An Al atom (bonded to 3 N at 1.87 to 1.93 Å; 1.9 Å from the defect's centre; 3.5 Å into the Al0.25Ga0.75N from the interface at the Ga face (0001) of Al0.25Ga0.75N) at an N vacancy (charge 0; spin moment 1 μB; 4.0 Å into the Al0.25Ga0.75N from the interface at the Ga face (0001) of Al0.25Ga0.75N) in a stack of Al₂O₃/Al₀.₂₅Ga₀.₇₅N(0001) interface was studied in PBEsol ΔSCF on HSE06 geometries (remark: atoms' shifts narrowly missed their lab check; one small model of the interface; the glass has partly ordered; includes a move of the unpaired electrons, which photoemission may not show; the frozen core made Al's shifts 12% off in test molecules), where its Al 2p core-level shift due to final-state screening, measured from the interior average of the Al₀.₂₅Ga₀.₇₅N with the defect absent equals -0.57 eV.